Rb4ZnCdGeSn [#8], Cm-ordered, unlike-pair fraction 50% by HSE06 => calculated energy band gap 0.81 eV
CaLaIrZn [#38], uniaxial strain ∥ [001]: -2.25% by HSE06 => calculated energy band gap 0.00 eV
BaPdS2 [#63], -3% (001) biaxial strain, out-of-plane dimension fixed by r²SCAN => calculated energy band gap 0.44 eV
LaAlP2O6 [R-3m], at 5 GPa by PBEsol+D3 => calculated energy band gap 2.81 eV
NaScAg2Cl6 [#146] by HSE06 => calculated energy band gap 4.56 eV
MgZnSe2 [Pmn21] by LC-ωPBE => calculated energy band gap 7.65 eV
Ni3GeSi2 [#25] by r²SCAN => calculated energy band gap 0.00 eV
LaF3 [P63/mmc] by QSGW => calculated energy band gap 12.80 eV [observed: LaF3 (P-3c1): band gap 10.0 eV (approximate)]
Nb6GaPt [Pm-3] by PBEsol => calculated energy band gap 0.00 eV
MoMnBr5 [#15] by PBEsol => calculated energy band gap 0.64 eV
In2Al5As4P3 [#160], P = 0.5 GPa by HSE06 => calculated energy band gap 1.45 eV
Mo3RuIrPt [#38], uniaxial strain ∥ [001]: -2.4% by LDA => calculated energy band gap 0.00 eV